## InGaZnO₄ (amorphous, quench rate = 3 K/ps), Ga atom (neighbours O at 1.80, 1.81 and 1.88 Å; nearest metal In at 2.93 Å; 1.71 Å from the defect) with the most spin in its sphere at an O vacancy (charge +1; the missing O was bonded to 2 In and 1 Ga; nearest metals Ga at 1.7 Å, In at 1.9 Å, In at 2.4 Å, Zn at 3.2 Å and Zn at 3.3 Å)
HSE06 on r2SCAN geometries results
remark: a learned potential made the glass; this form is never the stable one in HSE06
l = 0 component of the spin population in the atom's PAW augmentation sphere: 0.061 electrons
p-orbital spin population in the atom's PAW sphere: 0.101 electrons
spin-up minus spin-down d occupation in the atom's PAW sphere: 0.015 electrons